DFT results

According to HISS, the (010) surface of Sr2AlGeP (P21/m) (16.9 Å film) has an IP of 3.73 eV. At the HSE06 hybrid DFT level, the (10-10) surface of Ta2MoN3 (P-62m) (13.4 Å film) shows a density of states N(E) averaged over approximately EF ± 0.2 eV of 0.346 states/eV per atom. At the r2SCAN meta-GGA level, MnCs3F7 (#127) shows a largest on-site spin moment of 2.575 Bohr magnetons. According to r2SCAN+SOC, ordered Zr0.25Ti0.75PtPd2 (#139) (remark: doubtful: the average over energy may be far from the value at the Fermi level itself, and can even change the other way) has a density of states N(E) averaged over approximately EF ± 0.4 eV of 0.561 states/eV per atom. At the HSE06 hybrid DFT level, an As atom occupying a Se lattice site (AsSe) (site 2 of 4) in a sheet of Mo2WSe4Te2 (1 in every 12 substituted) (remark: doubtful) shows a work function of 5.84 eV. According to vdW-DF2, a (100)-oriented surface of CdK2GeO4 (#82) (14.7-Å-thick slab) has a calculated Eg (direct) of 1.966 eV. At the r2SCAN meta-GGA level, palladosilicide (palladium silicide) shows a ΔHf of -0.69 eV/atom. In the lab, it shows a formation enthalpy of -240.2 kJ/mol. At the GGA-PBEsol level, Ni3Ti5 (#123) shows a density of states N(E) averaged over approximately EF ± 0.4 eV of 1.078 states/eV per atom.